DFT results

We ran DFT (r2SCAN) on an O atom (bonded to 2 In and 2 Zn at 2.00 to 2.21 Å) in InGaZnO4 (amorphous, quench rate = 3 K/ps) (melt-quench model no. 3, without defects) (remark: such values missed their lab check; a learned potential made the glass) and found that its quadrupole coupling C_Q of ¹⁷O is 3.04 MHz and its field-gradient asymmetry η is 0.41.
We ran ωB97M-V//r2SCAN+rVV10 on the reaction O-H* + Si3H8 → O-SiH2(SiH3)* + SiH4 on OH-terminated amorphous SiO2 (4.1 OH nm⁻²) (surface cell area 1.45 nm²) (remark: r2SCAN+rVV10 missed its lab check on barriers; one patch of a glass that a learned potential made; the slab has a lower form) and found that its activation barrier (from the adsorbed state) is 1.99 eV and its transition-state energy (relative to the separated reactants) is 1.25 eV.
When decomposition of adsorbed CCHCHC(C)C to adsorbed CCHCHCC and adsorbed atomic carbon on the Ru(10-15) surface is calculated with rev-vdW-DF2 (remark: not checked against measurements), the reaction energy (each species adsorbed separately) is -0.98 eV.
We ran HISS on a tin-for-hafnium substitution in monoclinic HfO2 (P21/c, no. 14) (spin state with total moment 1 μB for defect charge +1 and 0 μB for defect charge 0) and found that its mass-weighted displacement ΔQ between the charge states (+1/0) is 3.46 amu^½ Å and its largest displacement of an atom between the charge states (+1/0) is 0.17 Å.
We ran DFT-PBEsol on the band of the Si-Cl stretch of Cl bonded to Si (one mode per cell) at the reacting site before the step SiCl2(g) + Cl* → SiCl3* (at a surface Si atom) on Cl-terminated Si(110) (1.3 nm² surface cell) (remark: not checked against measurements; rough, from few k-points) and found that its infrared intensity (per cell, summed over both in-plane directions) is 7.5 km/mol.
We ran r2SCAN+rVV10 on a Cl atom (bonded to H, and to Mo of the surface) of intact adsorbed HCl on bare Mo(110) (coverage 0.89 per nm²) (remark: at best metastable, as a reacted form is lower) and found that its bond length Cl-H is 1.29 Å, its bond length Cl-Mo (to the surface) is 2.67 Å and its height above the adsorbate-free surface's top heavy atom is 2.7 Å.